Computed values

gaseous Ta(NEt)H3 (name: (ethylimido)trihydridotantalum) was studied in binary-encounter-Bethe (BEB) theory on G0W0 levels//ωB97X-D3(BJ) (remark: not checked against measurements), where its σ_ion (total, electron impact, 10 eV) equals 0.000331 Å², its σ_ion (total, electron impact, 12 eV) equals 0.714 Å², its σ_ion (total, electron impact, 15 eV) equals 2.73 Å², its σ_ion (total, electron impact, 20 eV) equals 6.30 Å², its σ_ion (total, electron impact, 30 eV) equals 10.9 Å² and its σ_ion (total, electron impact, 50 eV) equals 14.2 Å².

Within PBEsol on HSE06 geometries, the platinum-sulfur pair (PtSi–SSi) in diamond cubic Si (charge -1, spin 1/2, about Cs symmetry, nucleus: Si with 1 S at 2.20 Å and 3 Si at 2.32 to 2.39 Å, 3.73 Å from the atom with the most spin, mean of 2 alike) (remark: this charge is never the stable one) is found to have a Voronoi spin population of the atom of 0.011 electrons.

Within RPBE//rev-vdW-DF2, Rh(CH2CHCH2)(CO)2* → Rh(CO)2* + CH2CHCH2* on CO/Rh(211) (CO precoverage = 7.5 nm⁻²) (slab area 1.07 × 10⁻¹⁴ cm² per cell) (remark: the layer rearranges into a higher form than its reference, and a lower one may exist) is found to have a transition-state energy referenced to the vapor-phase reactant of 1.58 eV.

Within HISS, self-trapped holes (a peroxide at charge +2) in amorphous Ga-Zn oxide (Ga:Zn = 5:1) (averaged over VBM sites) (remark: a learned potential made the glass; not checked against measurements, and a related check on crystals missed) is found to have a transition level ε(2+/0) measured down from the CBM of 3.03 eV and a transition level ε(2+/0) measured from the VBM of 1.37 eV.

An ordered monolayer of C6H6O (R-OH → RO* + ½ H2, R = phenyl) on bare RuAl(110) (3.99 molecules per nm², 2 per cell) was studied in optB88-vdW on rev-vdW-DF2 geometries (remark: not checked against measurements; r2SCAN+rVV10's magnetism here may be an artefact; noisy by about 0.05 eV), where its work function Φ of the uncoated substrate equals 4.92 eV.

an extra In atom in amorphous TiO2 (charge +3, Fermi level at mid-gap, mean over cells' lowest sites) was studied in HSE06 on r2SCAN geometries (remark: not checked against measurements; a learned potential made the glass), where its E_sol (ref. free In atom) equals -5.72 eV.

Within r2SCAN molecular dynamics, a recoiling In atom in InGaAs2 (CuAu-ordered zinc blende structure, bonded to 4 As, 144-atom cell at 0 K, kicked about 3° off [100], 56° from pointing at a bonded neighbour, on a line that passes 1.9 Å from the As atom 4.5 Å ahead) (remark: not checked against measurements; from the kinematics of one head-on collision with a free atom) is found to have an E_min of Xe ions to transfer Ed (any surviving defect) of 18.1 eV and a threshold electron energy for any lasting knock-on damage of 595 keV.

Within HISS, a vacant tungsten site (VW) in 2H-WSe2 (space group P63/mmc, hexagonal) (M_tot = 3 μ_B at q = -1, M_tot = 2 μ_B at q = -2) (remark: the spin is unsure; an unsure charge correction) is found to have an offset ΔQ of the potential energy curve minima for charge states -1 and -2 of 2.86 amu^½ Å and a largest atomic displacement between the -1 and -2 charge states of 0.17 Å.

Within r2SCAN+rVV10, the ligand transfer F* + MoO2Cl2 → Cl* + MoO2FCl, which hands Cl to a top Zn atom (originally bonded to 4 F and 1 O) on fluorinated (10-10)-oriented wurtzite ZnO, fluorine areal density 11.9×10¹⁴ cm⁻² (periodic surface cell, 1.34 nm² in area) (remark: this method missed its lab check on barriers; a lower path may exist; a more strongly bound state lies off this path; includes a rearrangement after desorption; other bonds change too; the surface is metastable, as it has a lower form) is found to have an effective activation energy Ea,eff (largest uphill climb from any state to a later one, desorption included) of 0.47 eV.

The sulfur-sulfur pair (SO–SO) in monoclinic HfO2 (space group P21/c, monoclinic) (charge +1, spin 1/2, on the O site with 3 Hf at a mean 2.08 Å and the O site with 3 Hf at a mean 2.08 Å, about C1 symmetry, nucleus: Hf with 6 O at 2.04 to 2.26 Å and 1 S at 2.60 Å, 2.6 Å from the atom with the most spin) was studied in r2SCAN on HSE06 geometries (remark: this charge is never the stable one), where its Voronoi spin population of the atom equals -0.002 electrons.

Within r2SCAN molecular dynamics, one impact of a neutral 25 eV Cl atom on a-SiO2 surface at a free OH coverage of 1.4 per nm² (normal incidence, impact parameters 0.34 Å to O (0.6 Å deep) and 1.46 Å to Si (1.2 Å deep), slab at 0 K, depth measured from the topmost host atom, positive inward) (remark: one trajectory, not a mean; a learned potential made the glass) is found to have an Ek(slab) after 0.8 fs of 0.00 eV, an Ek(slab) after 6.2 fs of 0.00 eV, an Ek(slab) after 11.5 fs of 0.02 eV, an Ek(slab) after 17.2 fs of 0.80 eV, an Ek(slab) after 22 fs of 5.77 eV and an Ek(slab) after 25 fs of 10.78 eV.

the reaction Sc(acac)3(g) + SiH4(g) → ScSi(s) + 9/4 CH3C(O)CHCCH2(g) + 15/4 CO(g) + 23/4 H2(g) (acac: acetylacetonate) was studied in ωB97M(2) with measured sublimation enthalpies and rev-vdW-DF2's formation energy of the solid (remark: the same calculation in ωB97M-V missed its lab check), where its reaction enthalpy ΔH at T = 298 K equals 12.84 eV.

The phosphorus-phosphorus pair (PSi–PSi) in hafnon (HfSiO4) (charge -1, spin 1/2, about C1 symmetry, nucleus: O with 1 P at 1.58 Å and 2 Hf at 2.17 to 2.35 Å, 3.15 Å from the atom with the most spin) was studied in r2SCAN on HSE06 geometries (remark: this charge is never the stable one; in a test radical the isotropic part was over 25% off the all-electron value), where its a_iso(¹⁷O) equals -19.8 MHz and its electron–nuclear dipolar coupling constant T for ¹⁷O (A∥ = A_iso + 2T) equals -2.96 MHz.

A Si atom (in a molecule with no bond to the surface; bonded to N and 3 C; one of 2 alike) of intact adsorbed SiMe3(NHSiMe3) on non-crystalline Si3N4 functionalized with NH2 at 4.3 groups/nm² and NH at 4.3 groups/nm² (adsorbate coverage of 0.86 per nm²) was studied in r2SCAN ΔSCF on r2SCAN+rVV10 geometries (remark: its lab check passed, but had no case like this; one small patch, and a learned potential made the glass; the surface is metastable, as it has a lower form), where its Si 2p3/2 binding energy (referenced to the vacuum level of the adsorbate-free surface, calibrated to one measured line) equals 104.41 eV, its ΔEB(Si 2p3/2) relative to the substrate line equals -0.82 eV, its initial-state contribution to the substrate-referenced silicon 2p3/2 binding-energy shift equals -1.28 eV and its final-state component of the Si 2p3/2 CLS (referenced to the substrate line) equals 0.46 eV.

Within HSE06 (partly with r2SCAN force constants) + T-matrix, Ge on B's site in zinc-blende BP (space group F-43m) (charge +1) (remark: not checked against measurements; from a small supercell, whose images affect the defect strongly) is found to have a lowest resonant phonon-scattering frequency, sharp or broad, from the scattering phase shifts of 5.1 THz.

Within r2SCAN on HSE06 geometries, the gallium-nitrogen pair (GaAs–NAs) in ZB GaAs (charge +1, spin 1/2, about C1 symmetry, nucleus: As with 4 Ga at 2.45 to 2.47 Å, 3.83 Å from the atom with the most spin) (remark: the isotropic part lacks core polarization; in a test radical the isotropic part was over 25% off the all-electron value) is found to have a Fermi contact hyperfine constant of ⁷⁵As of 36.3 MHz and a ⁷⁵As anisotropic hyperfine constant b (A∥ = a + 2b) of 17.1 MHz.

A C atom (bonded to 3 H and As; one of 3 alike) of intact adsorbed AsMe3 on bare Cu(111) (coverage 1.14 per nm²) was studied in PBEsol ΔSCF on r2SCAN+rVV10 geometries (remark: its lab check passed, but had no case like this; the hole is probably overscreened in this small cell), where its C 1s binding energy (referenced to the Fermi level, calibrated to one measured line) equals 284.67 eV.

Within ωB97M-V/SMD//B3LYP-D4 with no outer waters, aqueous [SnCl2(H2O)] (trigonal pyramidal, singlet) is found to have a highest occupied MO energy of -9.339 eV, a LUMO energy (may be a diffuse state) of 0.443 eV, a continuum solvation free energy ΔG_solv of -84.5 kJ/mol and a molecular electric dipole moment of 8.34 D.

In in place of one Ru atom 2.3 Å below the Ru(10-11) surface was studied in r2SCAN+rVV10 on rescaled rev-vdW-DF2 geometries (remark: the same calculation in rev-vdW-DF2 missed its lab check on pure metals), where its formation energy of substitutional In at the Ru site relative to InH3(g) − 3/2 H2(g) and Ru(s) equals -0.82 eV and its E_seg (vs. equivalent site 4.4 Å deep, negative when this site is preferred) equals 0.30 eV.

Within ωB97M-V/SMD//B3LYP-D4, the aqueous cleavage of the Si-N bond of Si(OPO(OH)2)(OH)2-NHSiH3 (a cluster model of nitride in phosphoric acid) by H3PO4 with H3O⁺ (reactants plus 3 explicit H2O, preformed etchant complex conc. 1 M, associative mechanism) (remark: this method missed its lab check; ωB97M-V's Si-N barriers are far below those from measured etch rates) is found to have a Δ‡G at 25 °C (greatest increase from the reactants or any preceding local minimum) of 28.6 kJ/mol and a lg(k/s⁻¹) per bond from Eyring theory at 25 °C and c(preassociated etchant) = 1 mol/L of 7.8.

An O atom (bonded to 2 In and 1 Ga; 3.02 Å from the defect) at interstitial H (charge -1; as a hydroxyl; nearest metals Ga at 2.4 Å, In at 2.8 Å, In at 3.0 Å, In at 3.2 Å and Ga at 3.2 Å) in amorphous In-Ga-Zn oxide (In:Ga:Zn = 3:2:1) was studied in HSE06 on r2SCAN geometries (remark: such values missed their lab check; a learned potential made the glass; it may ionize in a larger cell; metals trap two of the electrons, and in HSE06 such forms are almost never as stable as charge +1; includes a lasting rearrangement of the glass), where its ¹⁷O quadrupolar coupling constant C_Q equals 6.65 MHz.

Within optB88-vdW//rev-vdW-DF2, CH2NH on the Al-terminated (110) surface of D0₂₃ ZrAl3 (remark: the same calculation in rev-vdW-DF2 missed its lab check) is found to have an adsorption energy E_ads (negative = bound) of -1.84 eV and a ΔE_form with CH4, NH3 and H2 gases as the energy reference of 0.51 eV.

The aluminum-silicon pair (AlLa–SiLa) in A-La2O3 (most stable geometry for each charge state) was studied in r²SCAN (remark: depends on the cell's size; not checked against measurements), where its P_min (q = -1, EF at VBM), lowest principal value of the elastic dipole tensor Pij (P > 0 for expansion) equals -8.1 eV, its middle eigenvalue of the elastic dipole tensor, charge state -1, EF at the valence band maximum (positive for lattice expansion) equals -1.0 eV and its largest principal value of the elastic dipole tensor in charge state -1 with the Fermi level at the VBM (positive for lattice expansion) equals 5.2 eV.

Within r2SCAN+rVV10, a surface Si atom (bonded to 2 Si and Ge, and to O of the adsorbate; 0.7 Å below the adsorbate-free surface's top heavy atom) beside intact adsorbed HCOOH on buckled-dimer Si0.5Ge0.5(100)p(2×2) surface without adsorbates (adsorbate coverage of 0.82 per nm²) (remark: one random arrangement of the alloy) is found to have a shortest Si-Si bond distance of 2.35 Å, a longest Si-Si bond distance of 2.36 Å, a r(Si-Ge) of 2.49 Å and a bond length between surface Si and adsorbate O of 1.83 Å.